Calculated properties

[r2SCAN+rVV10] pristine W(110), MoO2Cl2 adsorbed on a full inhibitor layer of pyridine (bound by pyridine → C5H4N* + ½ H2; 4.7 per nm²), surface cell area 1.48 nm² (remark: it binds more strongly between the inhibitors; the adsorbed precursor is ionized, so this holds only at about one per cell): shortest molybdenum–hydrogen distance, from the molecule to an inhibitor = 2.92 angstrom, vertical position of the precursor's Mo atom relative to the topmost non-hydrogen atom of the unperturbed layer, positive above = 2.1 angstrom, Bader charge of the adsorbate = -0.66 e
[r2SCAN+rVV10] amorphous Al₂O₃ with 7.2 OH/nm², dicarbonyl(methylcyclopentadienyl)(nitrosyl)molybdenum adsorbed on a full inhibitor layer of aniline (bound by aniline + OH* → C6H6N* + H2O; 4.5 per nm²), surface cell area 1.11 nm² (remark: one patch of a glass that a learned potential made; the slab has a lower form): shortest molybdenum–hydrogen distance, from the molecule to an inhibitor = 3.15 angstrom, vertical position of the precursor's Mo atom relative to the topmost non-hydrogen atom of the unperturbed layer, positive above = 3.1 angstrom, Bader charge of the adsorbate = -0.01 e
[r2SCAN+rVV10] bare Cu(111), MoO2Cl2 adsorbed on a full inhibitor layer of pyridine (bound by pyridine → C5H4N* + ½ H2; 4.7 per nm²), 1.48 nm² cell (remark: the adsorbed precursor is ionized, so this holds only at about one per cell): shortest molybdenum–hydrogen distance, from the molecule to an inhibitor = 2.90 angstrom, vertical position of the precursor's Mo atom relative to the topmost non-hydrogen atom of the unperturbed layer, positive above = 2.3 angstrom, Bader charge of the adsorbate = -0.72 e
[r2SCAN+rVV10] bare TiSi₂ (C54) (001), MoCl5 adsorbed on a full inhibitor layer of acetic acid (bound by AcOH → C2H3O2* + H*; 3.2 per nm²), surface cell area 1.57 nm² (remark: the slab has a lower form): shortest molybdenum–hydrogen distance, from the molecule to an inhibitor = 1.80 angstrom, d_min(Cl_molecule–Ti_surface) = 2.40 angstrom, vertical position of the precursor's Mo atom relative to the topmost non-hydrogen atom of the unperturbed layer, positive above = -1.7 angstrom, Bader charge of the adsorbate = -1.25 e
[r2SCAN+rVV10] NH₂/NH-terminated amorphous Si₃N₄ (4.3 NH₂/nm², 4.3 NH/nm²), bis(tert-butylimido)bis(dimethylamido)molybdenum adsorbed on a full inhibitor layer of acetylacetone (enol) (bound by Hacac + NH2* → C5H7O2* + NH3; 3.4 per nm²), less one molecule per cell,, surface cell area 1.16 nm² (remark: crowded by its periodic images; one patch of a glass that a learned potential made; the slab has a lower form): shortest molybdenum–hydrogen distance, from the molecule to an inhibitor = 3.23 angstrom, vertical position of the precursor's Mo atom relative to the topmost non-hydrogen atom of the unperturbed layer, positive above = 3.1 angstrom, Bader charge of the adsorbate = 0.02 e
[r2SCAN+rVV10] amorphous SiO2 with 4.1 OH per nm², MoO2Cl2 adsorbed on a full inhibitor layer of pinacolborane (bound by HBpin + H* → BC6H12O2* + H2; 2.8 per nm²), 1.45 nm² cell (remark: one patch of a glass that a learned potential made; the reference layer relaxed to a lower form; the slab has a lower form): shortest molybdenum–hydrogen distance, from the molecule to an inhibitor = 2.95 angstrom, vertical position of the precursor's Mo atom relative to the topmost non-hydrogen atom of the unperturbed layer, positive above = 0.3 angstrom, Bader charge of the adsorbate = -0.01 e
[r2SCAN+rVV10] clean (100)-oriented TiN surface, MoOCl4 adsorbed on a full inhibitor layer of butanal (bound by butanal → C4H7O* + ½ H2; 5.6 per nm²), less one molecule per cell,, surface cell area 1.78 nm² (remark: its electronic state is in doubt; the adsorbed precursor is ionized, so this holds only at about one per cell): shortest molybdenum–hydrogen distance, from the molecule to an inhibitor = 2.90 angstrom, vertical position of the precursor's Mo atom relative to the topmost non-hydrogen atom of the unperturbed layer, positive above = 0.1 angstrom, Bader charge of the adsorbate = -0.83 e
[r2SCAN+rVV10] bare Mo(110), MoO2Cl2 adsorbed on a full inhibitor layer of 1-hexyne (bound by BuCCH → C6H9* + ½ H2; 5.9 per nm²), 1.54 nm² cell: shortest molybdenum–hydrogen distance, from the molecule to an inhibitor = 3.16 angstrom, vertical position of the precursor's Mo atom relative to the topmost non-hydrogen atom of the unperturbed layer, positive above = 2.5 angstrom, Bader charge of the adsorbate = -0.26 e